First-principles data

Ag2ZnI4 (Fd-3m) was studied in DFT (r2SCAN), where its formation energy from the elements equals -0.4 eV per atom.